Calculated properties

Crystal	Case	Method	Remark	Result
ligand redistribution ScBr3(g) + Si2H6(g) → ScHBr2(g) + SiH3SiH2Br(g)	-	collision-limit rate theory on r²SCAN-D4//ωB97X-D3(BJ)	not checked against measurements; no saddle was found, and the real rate may be far lower	log10 of an upper bound on the high-pressure-limit rate coefficient in cm³ molecule⁻¹ s⁻¹ at 100 °C -28.4; log10 of an upper bound on the high-pressure-limit rate coefficient in cm³ molecule⁻¹ s⁻¹ at 200 °C -24.0; log10 of an upper bound on the high-pressure-limit rate coefficient in cm³ molecule⁻¹ s⁻¹ at 300 °C -21.1; log10 of an upper bound on the high-pressure-limit rate coefficient in cm³ molecule⁻¹ s⁻¹ at 400 °C -19.0
ligand redistribution AlH(CH3)2(g) + Zn(C2H5)2(g) → Al(C2H5)(CH3)2(g) + ZnH(C2H5)(g)	-	collision-limit rate theory on PBE0-D3(BJ)//ωB97X-D3(BJ)	not checked against measurements; no saddle was found, and the real rate may be far lower	log10 of an upper bound on the high-pressure-limit rate coefficient in cm³ molecule⁻¹ s⁻¹ at 100 °C -9.5; log10 of an upper bound on the high-pressure-limit rate coefficient in cm³ molecule⁻¹ s⁻¹ at 200 °C -9.4; log10 of an upper bound on the high-pressure-limit rate coefficient in cm³ molecule⁻¹ s⁻¹ at 300 °C -9.4; log10 of an upper bound on the high-pressure-limit rate coefficient in cm³ molecule⁻¹ s⁻¹ at 400 °C -9.3
gas-phase reaction ZrCl4 + HCOOH → Zr(HCOO)Cl3 + HCl	-	collision-limit rate theory on PBE0-D3(BJ)//ωB97X-D3(BJ)	the same calculation in ωB97M-V missed its lab check on rates; no saddle was found, and the real rate may be far lower	log10 of an upper bound on the high-pressure-limit rate coefficient in cm³ molecule⁻¹ s⁻¹ at 100 °C -10.9; log10 of an upper bound on the high-pressure-limit rate coefficient in cm³ molecule⁻¹ s⁻¹ at 200 °C -10.6; log10 of an upper bound on the high-pressure-limit rate coefficient in cm³ molecule⁻¹ s⁻¹ at 300 °C -10.5; log10 of an upper bound on the high-pressure-limit rate coefficient in cm³ molecule⁻¹ s⁻¹ at 400 °C -10.3
gas-phase reaction ZnCl2 + N2H4 → Zn(NH2NH)Cl + HCl	-	collision-limit rate theory on PW6B95-D3(BJ)//ωB97X-D3(BJ)	the same calculation in ωB97M-V missed its lab check on rates; no saddle was found, and the real rate may be far lower	log10 of an upper bound on the high-pressure-limit rate coefficient in cm³ molecule⁻¹ s⁻¹ at 100 °C -24.4; log10 of an upper bound on the high-pressure-limit rate coefficient in cm³ molecule⁻¹ s⁻¹ at 200 °C -21.0; log10 of an upper bound on the high-pressure-limit rate coefficient in cm³ molecule⁻¹ s⁻¹ at 300 °C -18.8; log10 of an upper bound on the high-pressure-limit rate coefficient in cm³ molecule⁻¹ s⁻¹ at 400 °C -17.2
gas-phase protolysis Nb((CH3)3CN)(N(CH3)2)3 + HCl → Nb((CH3)3CN)(N(CH3)2)2Cl + HN(CH3)2	-	collision theory for hard spheres 5 Å across	not checked against measurements; no saddle was found, and the real rate may be far lower	log10 of an upper bound on the high-pressure-limit rate coefficient in cm³ molecule⁻¹ s⁻¹ at 100 °C -9.4; log10 of an upper bound on the high-pressure-limit rate coefficient in cm³ molecule⁻¹ s⁻¹ at 200 °C -9.4; log10 of an upper bound on the high-pressure-limit rate coefficient in cm³ molecule⁻¹ s⁻¹ at 300 °C -9.3; log10 of an upper bound on the high-pressure-limit rate coefficient in cm³ molecule⁻¹ s⁻¹ at 400 °C -9.3
the gas-phase ligand exchange AlF3 + TiCl4 → AlClF2 + TiCl3F	-	collision-limit rate theory on r²SCAN-D4//ωB97X-D3(BJ)	not checked against measurements; no saddle was found, and the real rate may be far lower	log10 of an upper bound on the high-pressure-limit rate coefficient in cm³ molecule⁻¹ s⁻¹ at 100 °C -9.5; log10 of an upper bound on the high-pressure-limit rate coefficient in cm³ molecule⁻¹ s⁻¹ at 200 °C -9.5; log10 of an upper bound on the high-pressure-limit rate coefficient in cm³ molecule⁻¹ s⁻¹ at 300 °C -9.5; log10 of an upper bound on the high-pressure-limit rate coefficient in cm³ molecule⁻¹ s⁻¹ at 400 °C -9.4
gas-phase oxidative addition Ir(MeCp) + H2 → IrH2(MeCp)	-	collision theory for hard spheres 5 Å across	not checked against measurements; no saddle was found, and the real rate may be far lower; needs a change of spin, so may be far slower; may be far slower at low pressure	upper bound on log10(k∞/cm³ molecule⁻¹ s⁻¹) on the singlet surface at 100 °C -8.8; upper bound on log10(k∞/cm³ molecule⁻¹ s⁻¹) on the singlet surface at 200 °C -8.8; upper bound on log10(k∞/cm³ molecule⁻¹ s⁻¹) on the singlet surface at 300 °C -8.7; upper bound on log10(k∞/cm³ molecule⁻¹ s⁻¹) on the singlet surface at 400 °C -8.7
the gas-phase ligand exchange InF3 + Al(C2H5)3 → In(C2H5)F2 + Al(C2H5)2F	-	collision theory for hard spheres 5 Å across	not checked against measurements; no saddle was found, and the real rate may be far lower; the pair may be trapped as a complex	log10 of an upper bound on the high-pressure-limit rate coefficient in cm³ molecule⁻¹ s⁻¹ at 100 °C -9.6; log10 of an upper bound on the high-pressure-limit rate coefficient in cm³ molecule⁻¹ s⁻¹ at 200 °C -9.5; log10 of an upper bound on the high-pressure-limit rate coefficient in cm³ molecule⁻¹ s⁻¹ at 300 °C -9.5; log10 of an upper bound on the high-pressure-limit rate coefficient in cm³ molecule⁻¹ s⁻¹ at 400 °C -9.4
the gas-phase reaction Al(CH3CH(CH3)O)(CH3)2 + Si(O)(OSiH3)3 → Al(CH3CH(CH3)O)(CH2)(CH3) + Si(OH)(OSiH3)3	second reactant: a molecular model of a non-bridging oxygen, which is an Si-O radical; surface modeled: silica	collision theory for hard spheres 5 Å across	not checked against measurements; no saddle was found, and the real rate may be far lower; the pair has a much lower bound form, so the molecule may stay on the site instead; the pair may be trapped as a complex	log10 of an upper bound on the high-pressure-limit rate coefficient in cm³ molecule⁻¹ s⁻¹ at 100 °C -9.6; log10 of an upper bound on the high-pressure-limit rate coefficient in cm³ molecule⁻¹ s⁻¹ at 200 °C -9.5; log10 of an upper bound on the high-pressure-limit rate coefficient in cm³ molecule⁻¹ s⁻¹ at 300 °C -9.5; log10 of an upper bound on the high-pressure-limit rate coefficient in cm³ molecule⁻¹ s⁻¹ at 400 °C -9.5
ligand redistribution Al(CH3)2Cl(g) + AlH3(g) → AlH(CH3)2(g) + AlH2Cl(g)	-	collision-limit rate theory on PW6B95-D3(BJ)//ωB97X-D3(BJ)	not checked against measurements; no saddle was found, and the real rate may be far lower; the pair may be trapped as a complex	log10 of an upper bound on the high-pressure-limit rate coefficient in cm³ molecule⁻¹ s⁻¹ at 100 °C -10.0; log10 of an upper bound on the high-pressure-limit rate coefficient in cm³ molecule⁻¹ s⁻¹ at 200 °C -9.8; log10 of an upper bound on the high-pressure-limit rate coefficient in cm³ molecule⁻¹ s⁻¹ at 300 °C -9.6; log10 of an upper bound on the high-pressure-limit rate coefficient in cm³ molecule⁻¹ s⁻¹ at 400 °C -9.5
gas-phase oxidative addition Ir(MeCp) + HCl → IrH(MeCp)Cl	-	collision theory for hard spheres 5 Å across	not checked against measurements; no saddle was found, and the real rate may be far lower; needs a change of spin, so may be far slower; may be far slower at low pressure	upper bound on log10(k∞/cm³ molecule⁻¹ s⁻¹) on the singlet surface at 100 °C -9.4; upper bound on log10(k∞/cm³ molecule⁻¹ s⁻¹) on the singlet surface at 200 °C -9.4; upper bound on log10(k∞/cm³ molecule⁻¹ s⁻¹) on the singlet surface at 300 °C -9.3; upper bound on log10(k∞/cm³ molecule⁻¹ s⁻¹) on the singlet surface at 400 °C -9.3
gas-phase protolysis Nb((CH3)3CN)(N(CH3)2)3 + HCOOH → Nb((CH3)3CN)(N(CH3)2)2(HCOO) + HN(CH3)2	-	collision theory for hard spheres 5 Å across	not checked against measurements; no saddle was found, and the real rate may be far lower	log10 of an upper bound on the high-pressure-limit rate coefficient in cm³ molecule⁻¹ s⁻¹ at 100 °C -9.5; log10 of an upper bound on the high-pressure-limit rate coefficient in cm³ molecule⁻¹ s⁻¹ at 200 °C -9.4; log10 of an upper bound on the high-pressure-limit rate coefficient in cm³ molecule⁻¹ s⁻¹ at 300 °C -9.4; log10 of an upper bound on the high-pressure-limit rate coefficient in cm³ molecule⁻¹ s⁻¹ at 400 °C -9.3